At the r2SCAN with HSE06 band edges level, N on O's site in Sr2CuO2Br (R-3m) shows a free-to-bound emission linewidth at room temperature (hole capture in charge state -1) of 0.43 eV.
According to r2SCAN with HSE06 band edges, the point defect N_O in Hf2ON2 (I4/mmm) has a 300 K emission peak width (FWHM) for capture of a CBM electron by the 0 charge state of 0.52 eV.
According to r2SCAN with HSE06 band edges, the point defect C_O in tetragonal barium metatitanate (P4mm) (site 2c at 0.5 0 0.52) (remark: By its imaginary polar vibration the perfect crystal would distort at 0 K, and these numbers are for the undistorted form) has a free-to-bound emission linewidth at room temperature (hole capture in charge state -2) of 0.59 eV.
According to r2SCAN with HSE06 band edges, the point defect V_O in Rb2MoO2F4 (Ama2) (remark: further charges may be stable) has a 300 K emission peak width (FWHM) for capture of a CBM electron by the +2 charge state of 0.75 eV.
According to r2SCAN with HSE06 band edges, F vacancy in Na2UF8 (I4/mmm) has a free-to-bound emission linewidth at room temperature (hole capture in charge state 0) of 0.68 eV.
At the r2SCAN with HSE06 band edges level, Co on Zr's site in ZrO2 (P42/nmc) (remark: further charges may be stable) shows a 300 K emission peak width (FWHM) for capture of a CBM electron by the -1 charge state of 0.63 eV.
According to r2SCAN with HSE06 band edges, Zn vacancy in ZnAl2Se4 (I-4) has a 300 K emission peak width (FWHM) for capture of a CBM electron by the -1 charge state of 0.35 eV.
At the r2SCAN with HSE06 band edges level, N vacancy in Ca4MgSi2N6 (Fddd) (site 16f at 0.12 0.49 0.12) shows a free-to-bound emission linewidth at room temperature (hole capture in charge state 0) of 0.58 eV.
At the r2SCAN+rVV10 with HSE06 band edges level, the point defect V_Sn in Pt2SnS6 (C2/m) (remark: further charges may be stable) shows a free-to-bound emission linewidth at room temperature (hole capture in charge state -2) of 0.23 eV.
At the r2SCAN with HSE06 band edges level, the point defect As_Si in chalcopyrite BeSiAs2 shows a free-to-bound emission linewidth at room temperature (hole capture in charge state 0) of 0.21 eV.
At the r2SCAN+rVV10 with HSE06 band edges level, the point defect N_S in MgCd4S5 (I-4) (site 8g at 0.1 0.81 0.76) (remark: further charges may be stable) shows a 300 K emission peak width (FWHM) for capture of a CBM electron by the 0 charge state of 0.37 eV.
At the r2SCAN+rVV10 with HSE06 band edges level, the point defect V_S in Ag2CdSnSe3S (Cm) (remark: further charges may be stable) shows a free-to-bound emission linewidth at room temperature (hole capture in charge state +1) of 0.22 eV.